According to r2SCAN+rVV10, tin-doped tetragonal-phase HfO2 (P42/nmc), doping level 6.25% of cation sites (polar-phase (111) in-plane lattice, ε_∥ = -2%, this phase in its lowest-energy epitaxial orientation, single quasirandom Hf30Sn2O64 supercell) (remark: the tetragonal cell is distorted, and is tetragonal only on average) has an average Born effective charge of Sn of 4.45 e, an average Born effective charge of Hf of 5.08 e and an average Born effective charge of O of -2.52 e.